orthorhombic ZrAgRbS3 (No. 63) was studied in the study of doping limits (r2SCAN, against HSE06's band edges), where its p-type pinning energy relative to the VBM equals 0.33 eV.

Within the study of doping limits (r2SCAN, against HSE06's band edges), monoclinic magnesium metaborate (MgB2O4) (No. 14) is found to have a p-type pinning energy relative to the VBM of 1.35 eV and an n-type Fermi-level limit below EC of 3.00 eV.

Within the study of doping limits (r2SCAN, against HSE06's band edges), beta-NaFeO2-type zinc germanium nitride is found to have a p-type pinning energy relative to the VBM of 1.23 eV, an n-type Fermi-level limit below EC of -0.01 eV and a lower of the two doping limits, each measured into the gap from its band edge of -0.01 eV.

Within the study of doping limits (r2SCAN, against HSE06's band edges), monoclinic In2Se2S (No. 9) is found to have a p-type pinning energy relative to the VBM of 0.58 eV, an n-type Fermi-level limit below EC of -0.55 eV and a max(n-type doping limit below CBM, p-type doping limit above VBM) of 0.58 eV.

KCuZrTe3 (Cmcm) was studied in the study of doping limits (r2SCAN+rVV10, against HSE06's band edges), where its p-type pinning energy relative to the VBM equals -0.66 eV.

Within the study of doping limits (r2SCAN, against HSE06's band edges), rhombohedral AlZnPS (No. 160) is found to have a p-type pinning energy relative to the VBM of 0.73 eV and an n-type Fermi-level limit below EC of 0.69 eV.

tetragonal Zn2GeTe4 (No. 82) was studied in the study of doping limits (r2SCAN+rVV10, against HSE06's band edges), where its p-type pinning energy relative to the VBM equals 0.03 eV and its n-type Fermi-level limit below EC equals -0.017 eV.

Within the study of doping limits (r2SCAN, against HSE06's band edges), Cu2SnSe2S (Cmc21) is found to have a p-type pinning energy relative to the VBM of -0.69 eV.

Within the study of doping limits (r2SCAN, against HSE06's band edges), rutile germanium dioxide is found to have a p-type pinning energy relative to the VBM of 0.51 eV.

Within the study of doping limits (r2SCAN, against HSE06's band edges), wurtzite zinc oxide is found to have a p-type pinning energy relative to the VBM of 0.02 eV and an n-type Fermi-level limit below EC of -1.86 eV.

Within the study of doping limits (r2SCAN, against HSE06's band edges), orthorhombic CuAg2PS4 (No. 31) is found to have a p-type pinning energy relative to the VBM of -0.54 eV and an n-type Fermi-level limit below EC of 1.187 eV.

tetragonal Ga2GeSe (No. 115) was studied in the study of doping limits (r2SCAN+rVV10, against HSE06's band edges), where its p-type pinning energy relative to the VBM equals 0.00 eV and its n-type Fermi-level limit below EC equals 0.061 eV.